{"compound": "m-ZrO2", "system": "Cr_Zr defect, charge -2, spin 2, about C1 symmetry, nucleus: Zr with 7 O at 2.05 to 2.32 Å, 3.52 Å from the atom with the most spin", "method": "r2SCAN on HSE06 geometries", "remark": "not checked against measurements", "⁹¹Zr quadrupole coupling constant C_Q [MHz]": 22.7}
{"compound": "GaAs", "space_group": "F-43m", "system": "substitutional Si on the As site at the As core of a Lomer dislocation, Burgers vector 1/2⟨110⟩, line along ⟨110⟩, glide plane (001), core structure: 5/7 ring, one defect per 16.0 Å of line", "method": "HSE06 on r2SCAN geometries", "remark": "the same calculation in r2SCAN missed its lab check in Si; includes the potential of a charged line, which depends on the cell; the crystal between the cell's cores is strongly sheared", "binding energy to the dislocation in charge state -1 (positive = attractive) [eV]": 0.83}